First-principles data

The initial uptake of HfCl4 with no inhibitor on TiN(111), with a full layer of O in the places of the next N, and H on one O in three versus amorphous SiO2 with 4.1 OH per nm² (precursor at 10 Pa) was studied in transition-state theory on rev-vdW-DF2//r²SCAN+rVV10 (no better than guessing on published processes) (remark: this method missed its lab check on sticking probabilities; first steps on ideal surfaces, not a film's selectivity; one patch of a glass that a learned potential made; the slab has a lower form; this approach missed its lab check on selectivity; uptake on oxidised TiN may be too high), where its log10 of the uptake rate on oxidised TiN over that on SiO2 (150 °C) equals 0.1, its log10 of the uptake rate on oxidised TiN over that on SiO2 (250 °C) equals 0.4 and its log10 of the uptake rate on oxidised TiN over that on SiO2 (350 °C) equals 1.0.